Calculated properties

Q: What does r²SCAN give for an O vacancy in a stack of monoclinic ZrO2(010) between TiN(001) electrodes with 5.5 more O per nm² (4.6 Å from the electrode's outer plane at interface 1, in the monoclinic ZrO2, at a site bonded to 3 Zr, 9.2×10¹³ per cm²) (remark: one site in one model; includes a wider rearrangement of the stack; not checked against measurements)?
A: The defect formation energy at the electrode Fermi level, referenced to O$_2$ molecules is 4.67 eV, the scavenging reaction energy, this site's O to an inner N site of the electrode with the N pushed interface-ward or into the interface, negative if favorable is 3.81 eV, the oxygen scavenging energy of this site, with the O filling an existing N vacancy of the electrode (negative = favorable) is -0.18 eV and the ΔE(O: this site → nearer interface), negative if favorable is 2.74 eV.

Q: What does LAK give for interstitial O in a stack of amorphous HfO2 and amorphous SiO2 between TiN(001) electrodes with 1.7 more O per nm² (2.0 Å from the electrode's outer plane at interface 2 (with the amorphous SiO2), 8.6×10¹³ per cm²) (remark: one site in one model; not checked against measurements)?
A: The defect formation energy at the electrode Fermi level, referenced to O$_2$ molecules is -2.76 eV.

Q: What does LAK give for H on O's site in a stack of orthorhombic Hf0.5Zr0.5O2 between W(001) electrodes with 6.0 more O per nm² (interface #1, 1.2 Å from the electrode's outermost atomic layer, first shell of 1 W and 2 Zr, 7.5×10¹³/cm²) (remark: one site in one model; the defect moves or rebonds away from this site; includes another atom's leaving its site; includes a wider rearrangement of the stack; far spins add noise; not checked against measurements)?
A: The defect formation energy at the electrode Fermi level, referenced to H$_2$ and O$_2$ molecules is 3.60 eV.

Task: estimate the r²SCAN result for N on O's site in a stack of orthorhombic Hf0.5Zr0.5O2 between TiN(111) electrodes with 5.6 more O per nm² (1.5 Å from the electrode's outer plane at interface 1, at a site bonded to 2 Hf + 3 Ti, 6.3×10¹³ per cm²) (remark: one site in one model; not checked against measurements).
Answer: defect formation energy at the electrode Fermi level, referenced to N$_2$ and O$_2$ molecules 1.62 eV

Q: What does HSE06 give for a Ta vacancy in a stack of amorphous HfO2 between TaN(001) electrodes with 4.8 more O per nm² (topmost electrode plane facing the oxide at interface 1, 5 N + 1 O ligands, N$_s$ = 8.0×10¹³ cm⁻²) (remark: one site in one model; includes a wider rearrangement of the stack; a hybrid's energy for a metal is a doubtful reference; not checked against measurements)?
A: The formation energy at the electrode's Fermi level (against bcc Ta) is -0.38 eV.

Task: estimate the PBEsol result for F on O's site in a stack of amorphous HfO2 between Ru(0001) electrodes (3.0 Å from the electrode's outer plane at interface 1, in the amorphous HfO2, at a site bonded to 3 Hf + 1 Ru, 10.5×10¹³ per cm²) (remark: one site in one model; the defect moves or rebonds away from this site; includes another atom's leaving its site; includes a wider rearrangement of the stack; not checked against measurements).
Answer: defect formation energy at the electrode Fermi level, referenced to F$_2$ and O$_2$ molecules -0.44 eV

Task: estimate the LAK result for an O vacancy in a stack of monoclinic HfO2(010) between W(110) electrodes with 5.6 more O per nm² (9.1 Å from the electrode's outer plane at interface 2, in the monoclinic HfO2, at a site bonded to 3 Hf, 9.4×10¹³ per cm²) (remark: one site in one model; not checked against measurements).
Answer: defect formation energy at the electrode Fermi level, referenced to O$_2$ molecules 6.76 eV, ΔE$_{scav}$ for O from this site to an interstitial position in the bulk-like part of the electrode (< 0 favourable) 7.41 eV and ΔE(O: this site → nearer interface), negative if favorable 2.92 eV

Task: estimate the r²SCAN result for Al at Hf's lattice site in an m-HfO$_2$(010) stack between TiN(001) electrodes, excess O 3.7 nm⁻² (interface 1, m-HfO$_2$ side, 3.3 Å from the electrode's surface plane, site bonded to 6 O, 9.4×10¹³ /cm²) (remark: one site in one model; not checked against measurements).
Answer: formation energy at the Fermi level of the electrode, with fcc Al and hcp Hf as reservoirs 1.59 eV

Q: What does LAK give for substitutional Ti_Si in the a-SiO$_2$-based stack between Mo(110) electrodes, O excess 1.8 nm⁻² (2.5 Å from the electrode's outer plane at interface 1, at a site bonded to 4 O, 8.9×10¹³ per cm²) (remark: one site in one model; includes another atom's leaving its site; includes a wider rearrangement of the stack; not checked against measurements)?
A: The formation energy at the electrode's Fermi level (against hcp Ti and Si) is -1.67 eV.

Q: What does r²SCAN give for substitutional C at the O site in amorphous Al$_2$O$_3$ between two Mo(110) electrodes (in a-Al$_2$O$_3$, 7.9 Å from the outermost atomic plane of the electrode at interface 1, coordinated by 3 Al, 8.9×10¹³ cm⁻²) (remark: one site in one model; includes another atom's leaving its site; includes a wider rearrangement of the stack; not checked against measurements)?
A: The defect formation energy at the Fermi energy of the electrode relative to graphite and O$_2$ molecules is 7.81 eV.

Q: What does HSE06 give for Ti on Si's site in a stack of amorphous SiO2 between Ru(0001) electrodes with 1.1 more O per nm² (2.6 Å from the electrode's outer plane at interface 1, at a site bonded to 4 O, 10.5×10¹³ per cm²) (remark: one site in one model; run without spin; a hybrid's energy for a metal is a doubtful reference; not checked against measurements)?
A: The formation energy at the electrode's Fermi level (against hcp Ti and Si) is -1.19 eV.

Q: What does HSE06 give for interstitial O in a stack of monoclinic HfO2(010) between Mo(110) electrodes (1.4 Å from the electrode's outer plane at interface 2, 9.4×10¹³ per cm²) (remark: one site in one model; not checked against measurements)?
A: The defect formation energy at the electrode Fermi level, referenced to O$_2$ molecules is -4.72 eV.

Q: What does LAK give for an O vacancy in a stack of amorphous Al2O3 between W(110) electrodes (1.3 Å from the electrode's outer plane at interface 2, at a site bonded to 1 Al + 3 W, 8.8×10¹³ per cm²) (remark: one site in one model; not checked against measurements)?
A: The defect formation energy at the electrode Fermi level, referenced to O$_2$ molecules is 4.38 eV, the ΔE$_{scav}$ for O from this site to an interstitial position in the bulk-like part of the electrode (< 0 favourable) is 5.12 eV and the ΔE(O: this site → nearer interface), negative if favorable is 0.20 eV.

Q: What does HSE06 give for interstitial H in a stack of monoclinic HfO$_2$(001) sandwiched between Ti$_3$AlC(001) electrodes (1.8 Å from the outermost electrode layer at interface 1, areal density 7.5×10¹³ cm⁻²) (remark: one site in one model; run without spin; not checked against measurements)?
A: The defect formation energy at the electrode Fermi level, referenced to H$_2$ molecules is -0.59 eV.

Q: What does LAK give for O_i defect in a TiN(001)/a-Al$_2$O$_3$/TiN(001) capacitor stack with an added O areal density of 5.2 nm⁻² (1.7 Å from the outermost electrode layer at interface 1, areal density 8.6×10¹³ cm⁻²) (remark: one site in one model; the defect moves or rebonds away from this site; includes another atom's leaving its site; includes a wider rearrangement of the stack; not checked against measurements)?
A: The defect formation energy at the electrode Fermi level, referenced to O$_2$ molecules is -2.60 eV.

Task: estimate the r²SCAN result for V_O defect in a stack of a-HfO$_2$ sandwiched between Pt(111) electrodes (interface #1, 2.1 Å from the electrode's outermost atomic layer, first shell of 2 Hf and 1 Pt, 9.9×10¹³/cm²) (remark: one site in one model; includes a wider rearrangement of the stack; not checked against measurements).
Answer: defect formation energy at the electrode Fermi level, referenced to O$_2$ molecules 2.26 eV and ΔE$_{scav}$ for O from this site to an interstitial position in the bulk-like part of the electrode (< 0 favourable) 3.28 eV

Task: estimate the HSE06 result for interstitial-type H defect in an electrode/dielectric/electrode stack of Pt(111) and amorphous Al$_2$O$_3$ (8.7 Å from the outermost electrode plane at interface 1, in a-Al$_2$O$_3$, 9.9×10¹³ cm⁻²) (remark: one site in one model; includes a wider rearrangement of the stack; a lone defect's would differ; run without spin; only one void was searched; not checked against measurements).
Answer: defect formation energy at the electrode Fermi level, referenced to H$_2$ molecules 0.26 eV